## Ag3AsS4 in Pmn2_1
PET-OMAD-S (machine-learned potential) results
heat of formation: -0.1 eV per atom

## GaNi2AgF8 in Cmmm
PBEsol+DMFT results
long-time d-shell moment in the paramagnet (maximum over sites): 1.944 μB
largest unscreened (instantaneous) d-shell local moment: 1.958 μB

## (11-20)-oriented RhCsSe2 surface in P-3m1, 11.6 Å film
vdW-DF2 results
surface energy: 0.4 J/m2

## (100)-oriented GaKPo2 surface in I4/mcm, 8.7 Å film
hybrid DFT (HSE06) results
calculated Eg^dir: 1.885 eV

## RhFe4Mo in F-43m
DFT (PBEsol) results
remark: doubtful
magnetization M: 1.0 μ_B/atom

## Ga2Al3N3As2 in C2
DFT (PBEsol) results
remark: doubtful
average high-frequency dielectric constant: 8.883
mean long-wavelength refractive index: 2.980

## ErY5O9 in P31m, middle pair
HISS results
cell spin magnetic moment: 6 μB
largest on-site spin moment: 2.957 μB

## (010)-oriented CuTi4Si4 surface in C2/m, 3.6 Å film
DFT (r2SCAN) results
surface energy: 2.4 J/m2

## Mo2S2SeTe in R3m, neutral Mo-on-S antisite (site 2 of 2), 24-atom cell, from the pure elements
rVV10 results
defect formation energy: 5.0 eV

## HfTiGaSi2 in Cm
BEEF-vdW results
mean density of states in a window of roughly ±0.4 eV centred on EF: 0.507 states/eV per atom
energy relative to the composition-weighted average of Hf2GaSi2 and Ti2GaSi2 in their Immm forms: 12.85 meV atom⁻¹

## BaMgBiH in P3m1, (11-20) surface, 4.8 Å film
DFT (r2SCAN) results
surface energy: 0.6 J/m2

## SnGeSe4 in C2/c, sheet, 1 layer
HSE06+D3 results
electron affinity (EA): 5.3 eV

## (100)-oriented In2CuAsTe2 surface in I-4m2, 4.4 Å film
DFT (r2SCAN) results
average nearest-neighbor distance ⟨dNN⟩: 2.568 Å
film thickness t from the outermost nuclear positions: 4.414 Å
shortest interatomic distance: 2.538 Å

## Co6GaAl5 in Cmmm
DFT (r2SCAN) results
remark: doubtful: the average over energy may be far from the value at the Fermi level itself, and can even change the other way
mean density of states in a window of roughly ±0.4 eV centred on EF: 0.479 states/eV per atom

## BiGaRbH in P3m1, neutral hydrogen vacancy, 36-atom cell
DFT (r2SCAN) results
mean outward displacement of first-shell atoms from the defect site: 0.041 Å
maximum host-atom displacement: 0.052 Å

## Pd8As2P in C2/m, (100) surface, 20.2 Å film
optB88-vdW results
remark: doubtful: it includes the strain energy of another functional's geometry
surface energy: 1.1 J/m2